Simulation summary

compound; method; remark; d(Al_ads–Mo_surf), shortest [Å]; d(Br_ads–Mo_surf), shortest [Å]; Al–Br bond length in the adsorbate [Å]
AlBr adsorbed on Mo(111); rev-vdW-DF2; some starts fell apart, so it may be short-lived; 2.63; 2.63; 2.56